Computed values

bare Pt(111), ordered monolayer of the phosphonic acid C11H25O4P (R-PO(OH)2 → RPO3H* + ½ H2, R = 11-hydroxyundecyl), 5 molecules per nm², 1 per cell by r²SCAN+rVV10 on rev-vdW-DF2 geometries (remark: this kind of calculation missed its lab check; such changes were mostly too negative; includes a rearrangement of the surface) -> change in work function on coating -1.91 eV
bare tetragonal SrTiO3(001), TiO2-ended, ordered monolayer of the carboxylic acid C5H10O2 (R-COOH → RCOO* + H*, R = butyl, H* on a surface anion), areal density 4.95 nm⁻², 3-molecule supercell by optB88-vdW on rev-vdW-DF2 geometries (remark: this kind of calculation missed its lab check; such changes were mostly too negative) -> change in work function on coating (the step in the vacuum level, with no band bending) -0.70 eV
adsorbate-free Ni(111) surface, ordered monolayer of the phosphonic acid C11H23O3P (R-PO(OH)2 → RPO3H* + ½ H2, R = undec-10-enyl), areal density 4.81 nm⁻², 1-molecule supercell by optB88-vdW on rev-vdW-DF2 geometries (remark: this kind of calculation missed its lab check; such changes were mostly too negative; noisy by about 0.05 eV) -> change in work function on coating -0.89 eV
bare RuO2(110), ordered monolayer of the amine C6H7N (R-NH2 → RNH2*, R = phenyl), 2.55 molecules per nm², 1 per cell by optB88-vdW on rev-vdW-DF2 geometries (remark: this kind of calculation missed its lab check; r2SCAN+rVV10's magnetism here may be an artefact; such changes were mostly too negative; noisy by about 0.05 eV; without spin, though the layer may be magnetic) -> change in work function on coating -1.45 eV
bare rutile GeO2(110), ordered monolayer of the carboxylic acid C19H38O2 (R-COOH → RCOO* + H*, R = octadecyl, H* on a surface anion), 4.2 molecules per nm², 3 per cell by optB88-vdW on rev-vdW-DF2 geometries (remark: this kind of calculation missed its lab check; sensitive to the slab's thickness; such changes were mostly too negative) -> change in work function on coating (the step in the vacuum level, with no band bending) -1.70 eV
adsorbate-free Al(111) surface, ordered monolayer of C6H6O (R-OH → RO* + ½ H2, R = phenyl), areal density 4.15 nm⁻², 2-molecule supercell by r²SCAN+rVV10 on rev-vdW-DF2 geometries (remark: this kind of calculation missed its lab check; such changes were mostly too negative; a thicker slab binds a little more weakly) -> change in work function on coating -0.26 eV
unmodified NiAl (110) surface, ordered monolayer of the carboxylic acid C12H22O2 (R-COOH → RCOO* + ½ H2, R = undec-10-enyl), areal density 3.46 nm⁻², 2-molecule supercell by rev-vdW-DF2 (remark: this kind of calculation missed its lab check; such changes were mostly too negative) -> change in work function on coating -1.37 eV
bare Rh(111), ordered monolayer of the thiol C7H8S (R-SH → RS* + ½ H2, R = benzyl), 3.22 molecules per nm², 1 per cell by BEEF-vdW on rev-vdW-DF2 geometries (remark: this kind of calculation missed its lab check; such changes were mostly too negative) -> change in work function on coating -1.22 eV
bare Cu(100), ordered monolayer of the sulfonic acid C12H26O3S (R-SO3H → RSO3* + ½ H2, R = dodecyl), 5.26 molecules per nm², 2 per cell by optB88-vdW on rev-vdW-DF2 geometries (remark: this kind of calculation missed its lab check; such changes were mostly too negative; noisy by about 0.05 eV) -> change in work function on coating -0.55 eV
unmodified GaN (10-10) surface, ordered monolayer of the thiol C12H10S (R-SH → RS* + H*, R = biphenyl-4-yl, H* on a surface anion), areal density 4.06 nm⁻², 2-molecule supercell by rev-vdW-DF2 (remark: this kind of calculation missed its lab check; such changes were mostly too negative) -> change in work function on coating (the step in the vacuum level, with no band bending) -0.67 eV
adsorbate-free Au(111) surface, ordered monolayer of the carboxylic acid C7H5F9O2 (R-COOH → RCOO* + ½ H2, R = 1H,1H,2H,2H-perfluorohexyl), areal density 2.29 nm⁻², 1-molecule supercell by optB88-vdW on rev-vdW-DF2 geometries (remark: this kind of calculation missed its lab check; such changes were mostly too negative; noisy by about 0.05 eV; without the herringbone reconstruction) -> change in work function on coating 0.62 eV
clean β-Ga2O3(010) slab, ordered monolayer of the phosphonic acid C8H19O3P (R-PO(OH)2 → RPO3H* + H*, R = octyl, H* on a surface anion), areal density 1.46 nm⁻², 1-molecule supercell by r²SCAN+rVV10 on rev-vdW-DF2 geometries (remark: this kind of calculation missed its lab check; such changes were mostly too negative; protons moved, so the layer isn't quite the equation's product) -> change in work function on coating (the step in the vacuum level, with no band bending) -0.65 eV
bare α-Al2O3(1-102) slab, ordered monolayer of the alcohol C12H26O (R-OH → RO* + H*, R = dodecyl, H* on a surface anion), areal density 2.74 nm⁻², 2-molecule supercell by r²SCAN+rVV10 on rev-vdW-DF2 geometries (remark: this kind of calculation missed its lab check; such changes were mostly too negative) -> change in work function on coating (the step in the vacuum level, with no band bending) -0.65 eV
bare CoSi2(111), ending in a Si-Co-Si trilayer, ordered monolayer of the phosphonic acid C12H27O3P (R-PO(OH)2 → RPO3H* + ½ H2, R = dodecyl), areal density 4.1 nm⁻², 2-molecule supercell by rev-vdW-DF2 (remark: this kind of calculation missed its lab check; such changes were mostly too negative; a proton has passed between the heads, so the equation gives their average form; includes a rearrangement of the surface) -> change in work function on coating -3.07 eV
adsorbate-free Ir(111) surface, ordered monolayer of C6H6O (R-OH → RO* + ½ H2, R = phenyl), areal density 4.49 nm⁻², 2-molecule supercell by optB88-vdW on rev-vdW-DF2 geometries (remark: this kind of calculation missed its lab check; such changes were mostly too negative; noisy by about 0.05 eV) -> change in work function on coating -1.33 eV
adsorbate-free Ta(110) surface, ordered monolayer of the alkyne C8H6 (R-C≡CH → RCC* + ½ H2, R = phenyl), areal density 4.35 nm⁻², 2-molecule supercell by BEEF-vdW on rev-vdW-DF2 geometries (remark: this kind of calculation missed its lab check; such changes were mostly too negative) -> change in work function on coating -0.70 eV
clean wurtzite ZnO(10-10), ordered monolayer of the thiol C6H5F9S (R-SH → RS* + H*, R = 1H,1H,2H,2H-perfluorohexyl, H* on a surface anion), areal density 2.98 nm⁻², 1-molecule supercell by r²SCAN+rVV10 on rev-vdW-DF2 geometries (remark: this kind of calculation missed its lab check; such changes were mostly too negative) -> change in work function on coating (the step in the vacuum level, with no band bending) 0.28 eV
adsorbate-free Ag(111) surface, ordered monolayer of the phosphonic acid C12H11O3P (R-PO(OH)2 → RPO3H* + ½ H2, R = biphenyl-4-yl), areal density 3.47 nm⁻², 1-molecule supercell by rev-vdW-DF2 (remark: this kind of calculation missed its lab check; such changes were mostly too negative) -> change in work function on coating -0.63 eV
clean hexagonal La2O3(0001), ordered monolayer of the sulfonic acid C10H5F17O3S (R-SO3H → RSO3* + H*, R = 1H,1H,2H,2H-perfluorodecyl, H* on a surface anion), areal density 3.74 nm⁻², 2-molecule supercell by optB88-vdW on rev-vdW-DF2 geometries (remark: this kind of calculation missed its lab check; such changes were mostly too negative; includes a rearrangement of the surface) -> change in work function on coating (the step in the vacuum level, with no band bending) 1.14 eV
adsorbate-free Nb(110) surface, ordered monolayer of the carboxylic acid C5H10O2 (R-COOH → RCOO* + ½ H2, R = butyl), areal density 5.21 nm⁻², 2-molecule supercell by BEEF-vdW on rev-vdW-DF2 geometries (remark: this kind of calculation missed its lab check; such changes were mostly too negative; a carboxylate has bent over, and binds through its carbon too) -> change in work function on coating -1.00 eV
bare (001) surface of the monoclinic polymorph of ZrO2, ordered monolayer of the amine C18H39N (R-NH2 → RNH2*, R = octadecyl), areal density 3.73 nm⁻², 1-molecule supercell by r²SCAN+rVV10 on rev-vdW-DF2 geometries (remark: this kind of calculation missed its lab check; such changes were mostly too negative; the surface may rebuild to a lower form) -> change in work function on coating (the step in the vacuum level, with no band bending) -2.33 eV
unmodified TiN (100) surface, ordered monolayer of the thiol C11H25NS (R-SH → RS* + ½ H2, R = 11-aminoundecyl), areal density 3.2 nm⁻², 2-molecule supercell by r²SCAN+rVV10 on rev-vdW-DF2 geometries (remark: this kind of calculation missed its lab check; such changes were mostly too negative) -> change in work function on coating 0.02 eV
adsorbate-free Ru(0001) surface, ordered monolayer of the phosphonic acid C18H39O3P (R-PO(OH)2 → RPO3H* + ½ H2, R = octadecyl), areal density 3.17 nm⁻², 1-molecule supercell by r²SCAN+rVV10 on rev-vdW-DF2 geometries (remark: this kind of calculation missed its lab check; such changes were mostly too negative) -> change in work function on coating -2.22 eV
Ge(111) with a full monolayer of atomic H in atop positions, ordered monolayer of the alkyne C14H26 (Ge-H* + R-C≡CH → Ge-CH=CHR*, R = dodecyl), areal density 3.61 nm⁻², 1-molecule supercell by optB88-vdW on rev-vdW-DF2 geometries (remark: this kind of calculation missed its lab check; such changes were mostly too negative) -> change in work function on coating (the step in the vacuum level, with no band bending) -0.87 eV